Computed values

When a (11-20) slab of rhombohedral Sc3La2 (R-3m) (3.4 Å slab) is calculated with r2SCAN meta-GGA, the surface energy γ is 1.07 J/m2.